With HSE06 ΔSCF on r²SCAN+rVV10 geometries, we obtain for a surface O atom (bonded to 2 Ga, and to Ga of the adsorbate; 1.8 Å below the adsorbate-free surface's top heavy atom) beside the adsorbed product of the step O-GaMe2* + N2O → O-GaMe(OMe)* + N2 (earlier: GaMe3 binds at O-H and loses Me as CH4) on hydroxylated β-Ga2O3(010) (5.8 terminal OH/nm², 5.8 bridging OH/nm²) (adsorbate coverage of 0.73 per nm²) (remark: its lab check passed, but had no case like this; the product may have lower forms) an O 1s BE (vs. E_vac of the adsorbate-free surface, one-point calibration to experiment) of 536.24 eV and a ΔBE(O 1s) vs. the substrate peak of 0.49 eV.
Calculations on an O atom (in CH3O2; bonded to H and C) of reacted HCOOH (turned into CH3O2 (with H from the slab, on Si)) on hydrogen-passivated Si(110) surface with one H per outermost Si atom (adsorbate coverage of 0.80 per nm²) with PBEsol ΔSCF on r²SCAN+rVV10 geometries (remark: other products may be lower) yield an O 1s BE (vs. E_vac of the adsorbate-free surface, one-point calibration to experiment) of 537.77 eV.
With PBEsol ΔSCF on r²SCAN+rVV10 geometries, we obtain for a surface O atom (bonded to H and Si, and to In of the adsorbate; level with the adsorbate-free surface's top heavy atom) beside the adsorbed product of the step O-InEt2* + O3 → O-InEt(OOOEt)* (earlier: InEt3 binds at O-H and loses Et as C2H6) on (101) surface of α-cristobalite SiO2 with a single-silanol density of 4.9 nm⁻² (adsorbate coverage of 0.61 per nm²) (remark: its lab check passed, but had no case like this; the product may have lower forms) an O 1s BE (vs. E_vac of the adsorbate-free surface, one-point calibration to experiment) of 539.17 eV and a ΔBE(O 1s) vs. the substrate peak of 1.23 eV.
With PBEsol ΔSCF on r²SCAN+rVV10 geometries, we obtain for a surface O atom (bonded to H and Ti, and to Zr of the adsorbate; 0.3 Å above the adsorbate-free surface's top heavy atom) beside the adsorbed product of the step O-H* + ZrCl4 → O-ZrCl3* + HCl on hydroxylated anatase TiO2(001), with 4.7 terminal OH per nm² (coverage 0.78 per nm²) (remark: its lab check passed, but had no case like this; the real surface's full reconstruction is left out; the product may have lower forms) an O 1s BE (vs. E_vac of the adsorbate-free surface, one-point calibration to experiment) of 537.49 eV and a ΔBE(O 1s) vs. the substrate peak of 1.80 eV.
Calculations on an O atom (bonded to 1 Ti at 1.91 Å and 2 Zr at 2.01 to 2.13 Å; 2.5 Å from the defect's centre; 1.9 Å into the orthorhombic Hf0.5Zr0.5O2 from the electrode's outer plane that the polarization points away from) at interstitial O (1.5 Å into the orthorhombic Hf0.5Zr0.5O2 from the electrode's outer plane that the polarization points away from) in a stack of TiN(111)/o-Hf0.5Zr0.5O2/TiN(111) capacitor with 5.6 excess O atoms/nm² with r²SCAN ΔSCF (remark: atoms' shifts narrowly missed their lab check; one small model of the interface; the oxide has a head-to-head domain wall; includes a wider rearrangement of the stack; atoms move off their sites; the oxide's binding energies are probably too high) yield an O 1s core-electron binding energy (CEBE) from the Fermi level, with one-line calibration to experiment of 530.17 eV.
Calculations on a surface O atom (bonded to 2 Hf, and to C of the adsorbate; level with the adsorbate-free surface's top heavy atom) beside intact adsorbed CF3COOH on bare monoclinic HfO2(-111) (coverage 0.76 per nm²) with HSE06 ΔSCF on r²SCAN+rVV10 geometries (remark: its lab check passed, but had no case like this; at best metastable, as a reacted form is lower; a bond of the surface opens) yield an O 1s BE (vs. E_vac of the adsorbate-free surface, one-point calibration to experiment) of 537.14 eV and a ΔBE(O 1s) vs. the substrate peak of 1.65 eV.
With HSE06 ΔSCF on r²SCAN+rVV10 geometries, we obtain for an O atom (in a molecule with no bond to the surface; bonded to P; accepting 2 H bonds from O) of intact adsorbed BuPO3H2 on hydroxylated α-Al2O3(0001), with 15.3 bridging OH per nm² (coverage 0.73 per nm²) (remark: its lab check passed, but had no case like this) an O 1s BE (vs. E_vac of the adsorbate-free surface, one-point calibration to experiment) of 535.17 eV and a ΔBE(O 1s) vs. the substrate peak of 1.02 eV.
With PBEsol ΔSCF on r²SCAN+rVV10 geometries, we obtain for a surface O atom (bonded to 2 Sn, and to In of the adsorbate; 0.7 Å below the adsorbate-free surface's top heavy atom; one of 2 alike) beside the adsorbed product of the step O-H* + O-InMe2* → (O)2InMe* + CH4 (earlier: InMe3 binds at O-H and loses Me as CH4) on hydroxylated rutile SnO2(110) with terminal OH groups at 4.7 per nm² and bridging OH groups at 4.7 per nm² (adsorbate coverage of 0.78 per nm²) (remark: its lab check passed, but had no case like this; the product may have lower forms) an O 1s BE (vs. E_vac of the adsorbate-free surface, one-point calibration to experiment) of 535.46 eV and a ΔBE(O 1s) vs. the substrate peak of -0.48 eV.
Calculations on a surface O atom (bonded to 3 La, and to Si of the adsorbate; 0.1 Å below the adsorbate-free surface's top heavy atom) beside reacted SiMe3Cl (split into C3H9Si (on O) and Cl (on La)) on hydroxylated hexagonal La2O3(0001), with 10.0 OH per nm² (coverage 0.83 per nm²) with HSE06 ΔSCF on r²SCAN+rVV10 geometries (remark: its lab check passed, but had no case like this; one of several forms of this termination; the surface is metastable, as it has a lower form; other products may be lower; a little less sure, as it converged slowly) yield an O 1s BE (vs. E_vac of the adsorbate-free surface, one-point calibration to experiment) of 533.72 eV.
With HSE06 ΔSCF on r²SCAN+rVV10 geometries, we obtain for a surface O atom (bonded to Mo of the adsorbate; 4.5 Å above the adsorbate-free surface's top heavy atom) beside reacted MoF6 (split into F5MoO (with O from the slab, on Zn) and F (on Zn)) on bare wurtzite ZnO(10-10) (coverage 0.75 per nm²) (remark: its lab check passed, but had no case like this; other products may be lower; less sure, as electrons probably drifted into a level that the hole pulls down) an O 1s BE (vs. E_vac of the adsorbate-free surface, one-point calibration to experiment) of 537.55 eV and a ΔBE(O 1s) vs. the substrate peak of 2.18 eV.
With PBEsol ΔSCF on r²SCAN+rVV10 geometries, we obtain for an O atom (in C3CoNO4; bonded to N) of reacted Co(CO)3(NO) (split into C2CoNO3 (on Ir) and CO (on Ir and O)) on Ir(111), with a quarter layer of O in fcc hollows (2×2) (coverage 0.98 per nm²) (remark: its lab check passed, but had no case like this; other products may be lower) an O 1s BE (vs. EF, one-point calibration to experiment) of 531.18 eV.
With HSE06 ΔSCF on r²SCAN+rVV10 geometries, we obtain for an O atom (in O2; bonded to O, and to As of the surface) of reacted O3 (split into O2 (on As and Ga) and O (on As and Ga)) on bare In0.5Ga0.5As(110) (coverage 0.69 per nm²) (remark: its lab check passed, but had no case like this; the alloy is an ordered stand-in; other products may be lower; less sure, as electrons probably drifted into a level that the hole pulls down) an O 1s BE (vs. E_vac of the adsorbate-free surface, one-point calibration to experiment) of 536.59 eV.
With r²SCAN ΔSCF on r²SCAN+rVV10 geometries, we obtain for an O atom (bonded to H and C) of intact adsorbed acetic acid on bare diamond(100), with symmetric dimers (2×1) (adsorbate coverage of 0.99 per nm²) (remark: a lower magnetic state wasn't used; at best metastable, as a reacted form is lower) an O 1s BE (vs. E_vac of the adsorbate-free surface, one-point calibration to experiment) of 537.69 eV.
Calculations on an O atom (in OH; bonded to H, and to 2 Si of the surface) of reacted H2O2 (split into 2 × OH (on Si)) on Si0.5Ge0.5(100)-(2×1):Cl with one Cl per dimer atom (adsorbate coverage of 0.82 per nm²) with HSE06 ΔSCF on r²SCAN+rVV10 geometries (remark: one random arrangement of the alloy; other products may be lower) yield an O 1s BE (vs. E_vac of the adsorbate-free surface, one-point calibration to experiment) of 538.46 eV.
With r²SCAN ΔSCF on r²SCAN+rVV10 geometries, we obtain for an O atom (in Cl2MoO2; bonded to Mo) of reacted MoO2Cl2 (inserted into a surface Ge-Ge bond) on Ge(100)-(2×1), with one H on each dimer atom (coverage 0.78 per nm²) (remark: its lab check passed, but had no case like this; other products may be lower; less sure, as electrons probably drifted into a level that the hole pulls down) an O 1s BE (vs. E_vac of the adsorbate-free surface, one-point calibration to experiment) of 535.53 eV.
With r²SCAN ΔSCF, we obtain for an O atom (bonded to 1 Si at 1.67 Å and 2 Hf at 2.13 to 2.24 Å; bonded to the added Si; 4.4 Å into the monoclinic HfO2(001) from the electrode's outer plane) at Si on Hf's site (2.9 Å into the monoclinic HfO2(001) from the electrode's outer plane) in a stack of monoclinic HfO2(001) slab confined between the (001) faces of two Ti3AlC electrodes (remark: atoms' shifts narrowly missed their lab check; one small model of the interface; the stack's own moments are left out; the oxide's binding energies are probably too high) an O 1s core-electron binding energy (CEBE) from the Fermi level, with one-line calibration to experiment of 532.65 eV.
With r²SCAN ΔSCF on r²SCAN+rVV10 geometries, we obtain for a surface O atom (bonded to 2 Zr, and to Zr of the adsorbate; 0.3 Å below the adsorbate-free surface's top heavy atom) beside the adsorbed product of the step O-H* + ZrBr4 → O-ZrBr3* + HBr on hydroxylated monoclinic ZrO2 (-111) facet with 4.5 μ-OH groups per nm² (adsorbate coverage of 0.75 per nm²) (remark: its lab check passed, but had no case like this; the product may have lower forms) an O 1s BE (vs. E_vac of the adsorbate-free surface, one-point calibration to experiment) of 534.40 eV, a ΔBE(O 1s) vs. the substrate peak of -0.26 eV, an initial-state part of BE(O 1s) − BE(substrate O 1s) of -0.16 eV and an O 1s core-level shift from the substrate line (final-state part only) of -0.10 eV.
Calculations on an O atom (in CO; bonded to C) of reacted W(CO)6 (split into C5O5W (on Pd) and CO (on Pd)) on bare (111)-oriented palladium surface (adsorbate coverage of 0.95 per nm²) with r²SCAN ΔSCF on r²SCAN+rVV10 geometries (remark: its lab check passed, but had no case like this; other products may be lower) yield an O 1s BE (vs. EF, one-point calibration to experiment) of 530.66 eV.
With HSE06 ΔSCF on r²SCAN+rVV10 geometries, we obtain for a surface O atom (bonded to 3 Zn, and to Hf of the adsorbate; 1.6 Å below the adsorbate-free surface's top heavy atom) beside the adsorbed product of the step Hf(NMe2)3* → Hf(NMe2)2* + NMe2* (earlier: Hf(NMe2)4 dissociates at its bond to NMe2) on bare a-InGaZnO4 surface (adsorbate coverage of 0.86 per nm²) (remark: its lab check passed, but had no case like this; one small patch, and a learned potential made the glass; the product may have lower forms) an O 1s BE (vs. E_vac of the adsorbate-free surface, one-point calibration to experiment) of 535.92 eV and a ΔBE(O 1s) vs. the substrate peak of -0.13 eV.
Calculations on an O atom (bonded to 1 Si at 1.62 Å and 1 Ru at 1.98 Å with an angle of 117°; 3.2 Å from the defect's centre; 1.9 Å into the amorphous SiO2 from the electrode's outer plane) at Si on Ru's site (in the electrode's outer plane) in a stack of metal-insulator-metal stack (amorphous SiO2, Ru(0001) electrodes, O excess of 1.1 atoms/nm²) with LAK ΔSCF on r²SCAN geometries (remark: atoms' shifts narrowly missed their lab check; one small model of the interface; the oxide's binding energies are probably too high) yield an O 1s core-electron binding energy (CEBE) from the Fermi level, with one-line calibration to experiment of 529.40 eV.
With r²SCAN ΔSCF on r²SCAN+rVV10 geometries, we obtain for an O atom (in CHO2; bonded to C; accepting an H bond from N) of the adsorbed product of the step NH2* + HCOOH → O2CH* + NH3 on β-Si3N4 (10-10) facet functionalized with NH2 at 4.5/nm² and NH at 4.5/nm² (adsorbate coverage of 0.76 per nm²) (remark: its lab check passed, but had no case like this; the product may have lower forms; less sure, as electrons probably drifted into a level that the hole pulls down) an O 1s BE (vs. E_vac of the adsorbate-free surface, one-point calibration to experiment) of 536.60 eV.
Calculations on a surface O atom (bonded to 2 Mg, and to Ti of the adsorbate; 0.7 Å above the adsorbate-free surface's top heavy atom) beside the adsorbed product of the step TiCl4 → TiCl3* + Cl* on bare (100) face of MgO (adsorbate coverage of 0.71 per nm²) with PBEsol ΔSCF on r²SCAN+rVV10 geometries (remark: its lab check passed, but had no case like this; the product may have lower forms) yield an O 1s BE (vs. E_vac of the adsorbate-free surface, one-point calibration to experiment) of 534.38 eV and a ΔBE(O 1s) vs. the substrate peak of 0.34 eV.
Calculations on a surface O atom (bonded to H and Ta, and to Ti of the adsorbate; 2.1 Å below the adsorbate-free surface's top heavy atom) beside the adsorbed product of the step O-H* + O-Ti(NMe2)3* → (O)2Ti(NMe2)2* + HNMe2 (earlier: Ti(NMe2)4 binds at O-H and loses NMe2 as HNMe2) on am-Ta2O5 with a surface OH concentration of 4.7 per nm² (adsorbate coverage of 0.79 per nm²) with r²SCAN ΔSCF on r²SCAN+rVV10 geometries (remark: its lab check passed, but had no case like this; one small patch, and a learned potential made the glass; the surface is metastable, as it has a lower form; the product may have lower forms) yield an O 1s BE (vs. E_vac of the adsorbate-free surface, one-point calibration to experiment) of 536.35 eV, a ΔBE(O 1s) vs. the substrate peak of 1.12 eV, an initial-state part of BE(O 1s) − BE(substrate O 1s) of 0.16 eV and an O 1s core-level shift from the substrate line (final-state part only) of 0.96 eV.
Calculations on an O atom (bonded to 2 Si at 1.61 to 1.67 Å with an angle of 126°; 2.4 Å from the defect's centre; 3.4 Å into the amorphous SiO2 from the electrode's outer plane) at an O vacancy (1.7 Å into the amorphous SiO2 from the electrode's outer plane) in a stack of metal-insulator-metal stack (amorphous SiO2, W(110) electrodes, O excess of 1.8 atoms/nm²) with r²SCAN ΔSCF (remark: atoms' shifts narrowly missed their lab check; one small model of the interface; the stack has a lower, rebuilt form; the oxide's binding energies are probably too high) yield an O 1s core-electron binding energy (CEBE) from the Fermi level, with one-line calibration to experiment of 531.91 eV.